HSE06 run on InGaAsBi in P3m1, #156 finished: calculated band gap = 0.00 eV